Computed values

| crystal | symmetry | case | theory | remark | net spin moment of the cell [μB] | largest spin moment on one atom [μB] |
|---|---|---|---|---|---|---|
| Cd₆S₅Se | C222, orthorhombic | neutral Cd-site vacancy (next to 4 S), 24-atom supercell | optB86b-vdW | doubtful: the moment doesn't fit the electron count, so bands are partly filled on this k-mesh | 1.476 | 0.173 |
| Li₃K₂Br₅ | C2/m, monoclinic | neutral Br-site vacancy (site 2 of 3), 30-atom supercell | r2SCAN meta-GGA | - | 1 | 0.011 |